Computed values

TlAuI6 (C2/m), (100) surface, 7.2 Å film by DFT-LDA -> γ_surf 0.27 J/m²
baddeleyite-type TaNO(100) surface, 9.8 Å thick film by SevenNet-l3i5 (machine-learned potential) -> γ_surf 1.23 J/m²
trigonal RaCd2P2(11-20) surface (P-3m1, trigonal), 8.8 Å thick film by GGA-PBEsol -> γ_surf 0.62 J/m²
CuPd6AuSn4 (P-3m1), (10-10) surface, 3.9 Å film by HSEsol (remark: doubtful: it includes the strain energy of another functional's geometry) -> γ_surf 1.30 J/m²
monoclinic Ca3YZr2N6(010) surface (C2/m, monoclinic), 10.0 Å thick film by DFT-LDA (remark: doubtful: it includes the strain energy of another functional's geometry) -> γ_surf 2.30 J/m²
ZrPd5In4 (P4/mmm), (101) surface, 9.8 Å film by GGA-PBEsol -> γ_surf 1.45 J/m²
tetragonal Zr4TiIn3(100) surface (I4/mmm, tetragonal), 6.5 Å thick film by HSE (remark: doubtful: it includes the strain energy of another functional's geometry) -> γ_surf 1.56 J/m²
cubic MgAg2Cu(110) surface (Fm-3m, cubic), 11.1 Å thick film by HSE12s (remark: doubtful: it includes the strain energy of another functional's geometry) -> γ_surf 0.91 J/m²